DFT results

Th₂AsPTe₂ (space group P4̄m2) by LAK -> density of states within about 0.2 eV of the Fermi level 0.240 states/eV per atom
rock-salt ScN (space group Fm-3m) by LDA (VWN) -> density of states within about 0.2 eV of the Fermi level 0.031 states/eV per atom
rock-salt lanthanum monosulfide, P = 1 GPa by PBE+SOC -> density of states within about 0.2 eV of the Fermi level 0.542 states/eV per atom, mean Fermi velocity 7.278 10⁵ m/s
Ba₄BiSb (space group I4mm), biaxially strained by -3% in the (001) plane by GGA-PBEsol (remark: doubtful) -> density of states within about 0.2 eV of the Fermi level 0.731 states/eV per atom
W₃Al₅ (space group Pmmm) by LAK -> density of states within about 0.2 eV of the Fermi level 0.450 states/eV per atom
Au2Ag3In3 (space group Pmm2), -4.5% uniaxial strain along [100] by vdW-DF-cx -> density of states within about 0.2 eV of the Fermi level 0.301 states/eV per atom
GeSi7 (space group R3), -1.5% biaxial strain in the (0001) plane by GFN1-xTB (tight binding) -> density of states within about 0.2 eV of the Fermi level 0.141 states/eV per atom, energy relative to the unstrained cell 4.154 meV/atom, mean in-plane stress, positive in tension -2.138 GPa
PtNiGeSi (space group Pmc2₁), applied [001]–[100] shear of +1.5% by GGA-PBEsol -> density of states within about 0.2 eV of the Fermi level 0.255 states/eV per atom, energy relative to the unstrained cell 0.914 meV/atom, shear stress 1.406 GPa
tantalum phosphide (TaP) (space group P6̄m2) by GGA-PBE -> density of states within about 0.2 eV of the Fermi level 0.150 states/eV per atom, mean Fermi velocity 4.097 10⁵ m/s
TiVO₄ (space group Imm2) by GGA-PBE -> density of states within about 0.2 eV of the Fermi level 0.442 states/eV per atom, largest spin moment on one atom 0.775 μB, energy relative to the C2/c structure 0.98 meV/atom
FeCoB₂ (space group P2₁/m) by GGA-PBEsol -> density of states within about 0.2 eV of the Fermi level 0.666 states/eV per atom, spin polarisation near the Fermi level -67.37 %, largest spin moment on one atom 0.997 μB
TaTiAl6 (space group C2/m) by GGA-PBE -> density of states within about 0.2 eV of the Fermi level 0.305 states/eV per atom
tantalum trialuminide (TaAl₃) (space group I4/mmm) by optB86b-vdW -> density of states within about 0.2 eV of the Fermi level 0.401 states/eV per atom
SnTiSSe₃ (space group P3m1), same cell size and shape as SnGeSSe₃ by rev-vdW-DF2 -> density of states within about 0.2 eV of the Fermi level 0.116 states/eV per atom
HfNb₃Si₃Ge (space group Pm), under uniaxial strain of +1% in the [010] direction by LAK -> density of states within about 0.2 eV of the Fermi level 0.515 states/eV per atom, energy relative to the unstrained cell 0.920 meV/atom, uniaxial stress, positive in tension 1.780 GPa
SnPb2Ge3 (space group I-4m2), +0.75% biaxial strain in the (001) plane by r2SCAN+D3(BJ) -> density of states within about 0.2 eV of the Fermi level 0.127 states/eV per atom
copper gallium diselenide (CuGaSe₂) (space group P4/mmm) by GGA-PBE -> density of states within about 0.2 eV of the Fermi level 0.432 states/eV per atom, mean Fermi velocity 7.203 10⁵ m/s, energy relative to the I-42d structure 239.9 meV/atom
NbAl (space group R3̄m) by LAK -> density of states within about 0.2 eV of the Fermi level 0.623 states/eV per atom, mean Fermi velocity 4.994 10⁵ m/s
Ni4GeSi3 (space group Pm), +1% uniaxial strain along [100] by GGA-PBE -> density of states within about 0.2 eV of the Fermi level 0.306 states/eV per atom, energy relative to the unstrained cell 0.692 meV/atom, uniaxial stress, positive in tension 1.873 GPa
La₂CuAl (space group P4/mmm), uniaxially strained by -1.5% along [001], zero transverse strain by GGA-PBEsol -> density of states within about 0.2 eV of the Fermi level 0.876 states/eV per atom, mean Fermi velocity 3.187 10⁵ m/s
AgBiPCl (space group Pm), P = 1.5 GPa by MS2 -> density of states within about 0.2 eV of the Fermi level 0.201 states/eV per atom
HgSn₃ (space group P6₃/mmc) by r²SCAN (remark: doubtful: the k-mesh, or the interpolation on it, may be too coarse) -> density of states within about 0.2 eV of the Fermi level 0.435 states/eV per atom
CsCl-type AgZn, under uniaxial strain of +2.25% in the [110] direction by GGA-PBEsol -> density of states within about 0.2 eV of the Fermi level 0.244 states/eV per atom, mean Fermi velocity 14.16 10⁵ m/s
Fe₃NiB₂ (space group Fmm2) by GGA-PBEsol -> density of states within about 0.2 eV of the Fermi level 0.747 states/eV per atom, spin polarisation near the Fermi level -17.60 %, largest spin moment on one atom 1.974 μB